First-principles data

HSE06 run on Ba3SiO [R-3c] finished: atomic volume = 31 Å³ per atom
r2SCAN run on LiBe2B4 [Immm] finished: atomic volume = 8 Å³ per atom
r2SCAN+rVV10 run on Ca2H3Br [P-3m1] finished: atomic volume = 15 Å³ per atom
r2SCAN run on Re8RuAl2Si3 [P4/mmm] finished: atomic volume = 14 Å³ per atom